{"compound": "hexagonal LaRuGe", "space_group": "P63/mmc, No. 194", "method": "PBEsol+DMFT", "maximum PM-phase persistent d-shell moment [Bohr magnetons]": 0.084, "maximum equal-time d-shell moment [Bohr magnetons]": 1.503, "quasiparticle mass enhancement": 1.091}
{"compound": "trigonal KAg3Se2", "space_group": "P-3m1, No. 164", "method": "PET-MAD-S 1.6 (machine-learned potential)", "B_0 [GPa]": 16}
{"compound": "LaCu2Ag3", "space_group": "P6/mmm", "method": "BLYP", "mean density of states in a window of roughly ±0.2 eV centred on E_F [states/eV per atom]": 0.716}
{"compound": "trigonal LaMnSbO6", "space_group": "P312, No. 149", "system": "-2% equibiaxial strain in (10-10)", "method": "r2SCAN", "magnetic moment per atom [Bohr magnetons per atom]": 0.33}